When Ba2GdUO6 (C2/m) is calculated with hybrid DFT (HSE06), the computed least direct gap is 3.86 eV.

When HfCoPtZn (F-43m) is calculated with DFT (r2SCAN), the mean Bader basin volume (Hf) is 12.4 Å³, the mean Bader basin volume (Co) is 13.9 Å³, the mean Bader basin volume (Pt) is 22.0 Å³ and the mean Bader basin volume (Zn) is 12.2 Å³.